Simulation summary

Compound & Space group & Case & Functional & Remark & Result \\
\hline
β-silicon nitride & - & silicon-site magnesium paired with silicon-site hafnium, μ$_{tot}$(q = +1) = 1 μB, μ$_{tot}$(q = 0) = 0 μB, q = 0 in a metastable atomic configuration & DD-r2SCAN & such values missed their lab check & vertical photoluminescence energy for electron capture at charge +1 5.20 eV; vertical photoionisation energy for hole release from charge state +1 1.76 eV \\
zinc-blende GaP & F-43m & vacancy of P, net spin 0 μB at charge +1 and 1 μB at charge 0 & DFT-HSE06 & one charge is never the lowest (negative U); such energies were too low in their lab check & vertical photoluminescence energy for electron capture at charge +1 0.60 eV; vertical photoionization energy for electron emission from charge state 0 1.44 eV; vertical emission energy for recombination of a valence band hole with the defect in charge state 0 0.82 eV; vertical photoionisation energy for hole release from charge state +1 1.66 eV \\
monoclinic hafnia & - & oxygen vacancy paired with oxygen-site sulfur, at O sites with 3 Hf neighbors (average 2.08 Å) and 3 Hf neighbors (average 2.08 Å), spin moment 0 μB in the 0 charge state and 1 μB in the -1 charge state, with the 0 charge state in a metastable structure & DFT-HSE06 & one charge is never the lowest (negative U); the host also self-traps holes; such energies were too low in their lab check & vertical emission energy for recombination of a valence band hole with the defect in charge state -1 4.48 eV \\
HfZrO$_4$ (HZO) & Pc, No. 7 & hydrogen interstitial paired with hafnium-site tungsten, μ$_{tot}$(q = -2) = 1 μB, μ$_{tot}$(q = -3) = 0 μB, q = -2 in a metastable atomic configuration & DFT-r2SCAN & the host also self-traps holes; such energies were too low in their lab check & vertical emission energy for recombination of a valence band hole with the defect in charge state -3 3.14 eV \\
α-quartz silica & P3$_2$21, No. 154 & silicon-site zirconium paired with oxygen-site sulfur, μ$_{tot}$(q = +2) = 0 μB, μ$_{tot}$(q = +1) = 1 μB, q = +1 in a metastable atomic configuration & DFT-r2SCAN & it has rearranged away from the named sites; such energies were too low in their lab check & vertical photoluminescence energy for electron capture at charge +2 2.56 eV; vertical photoionisation energy for hole release from charge state +2 4.04 eV \\
zinc-blende gallium arsenide & F-43m, No. 216 & gallium-site iron, total spin moment of 5 μB in the 0 charge state and 4 μB in the -1 charge state & DFT-HSE06 & such energies were too low in their lab check & vertical photoluminescence energy for electron capture at charge 0 0.93 eV; vertical photoionization energy for electron emission from charge state -1 1.10 eV; vertical emission energy for recombination of a valence band hole with the defect in charge state -1 0.26 eV; vertical photoionisation energy for hole release from charge state 0 0.42 eV \\
wurtzite ZnO & P63mc & Cu on Zn's site next to a vacancy of Zn, net spin 3 μB at charge 0 and 2 μB at charge -1 & DFT-r2SCAN & such energies were too low in their lab check & vertical photoluminescence energy for electron capture at charge 0 0.78 eV; vertical photoionisation energy for hole release from charge state 0 0.48 eV \\
wurtzite aluminum nitride & - & aluminum-site rhenium, μ$_{tot}$(q = 0) = 4 μB, μ$_{tot}$(q = -1) = 5 μB, q = 0 in a metastable atomic configuration & HISS & such values missed their lab check & vertical photoluminescence energy for electron capture at charge 0 1.20 eV; vertical photoionization energy for electron emission from charge state -1 3.14 eV; vertical emission energy for recombination of a valence band hole with the defect in charge state -1 3.48 eV; vertical photoionisation energy for hole release from charge state 0 5.42 eV \\
argutite (germania) & - & germanium-site silver, μ$_{tot}$(q = +1) = 0 μB, μ$_{tot}$(q = 0) = 1 μB, q = +1 in a metastable atomic configuration & DFT-r2SCAN & such energies were too low in their lab check & vertical photoluminescence energy for electron capture at charge +1 1.48 eV; vertical photoionisation energy for hole release from charge state +1 1.02 eV \\
InGaZnO4 & P2/m & N on O's site next to interstitial H, with its cations ordered, on the O site with 2 Ga + 2 Zn neighbours at a mean 2.03 Å, net spin 1 μB at charge +3 and 0 μB at charge +2, in a metastable form at charge +2 & DD-r2SCAN & one charge is never the lowest (negative U); the pair isn't bound at some charges; such values missed their lab check & vertical photoluminescence energy for electron capture at charge +3 0.92 eV; vertical photoionization energy for electron emission from charge state +2 3.94 eV; vertical emission energy for recombination of a valence band hole with the defect in charge state +2 0.14 eV; vertical photoionisation energy for hole release from charge state +3 3.17 eV \\
monoclinic ZrO2 & P21/c & interstitial N, net spin 0 μB at charge +3 and 1 μB at charge +2 & DFT-r2SCAN & such energies were too low in their lab check & vertical photoluminescence energy for electron capture at charge +3 2.50 eV \\
α-Al2O3 & R-3c & Sc on Al's site, net spin 1 μB at charge +1 and 0 μB at charge 0 & DD-r2SCAN & such values missed their lab check & vertical photoluminescence energy for electron capture at charge +1 7.12 eV; vertical photoionisation energy for hole release from charge state +1 3.03 eV \\